First-principles data

PBE gives Al4PN3 (P-43m) an average volume per atom of 12.9 Å^3/atom.